Simulation summary

Formula; System; Theory; Remark; Free-surface segregation energy from a substitutional site in bulk Au (negative if bound) (solute left where the cleavage finds it) [eV]
Tl at the Σ9 (221)[1-10] symmetric tilt grain boundary in fcc Au; one solute atom per 0.77 nm²; r2SCAN; not checked against measurements; -1.14